1. O12TeY6 (space group R-3), (21-34) slab, outermost layer Y2O3, subsurface Y2TeO6: r2SCAN offset of occupied surface levels above the VB edge 1.11 eV, depth of empty surface states below the conduction band minimum 1.20 eV, half the trace of the surface stress tensor (tensile positive) 0.6 N/m
2. δ-CW, (10-10) slab, outermost layer W, subsurface C: r2SCAN vacuum work function 5.3 eV; vs experiment: CW (P-6m2): work function = 3.6 eV (Richardson value, A = 2.7 A/cm2K2, thermionic emission)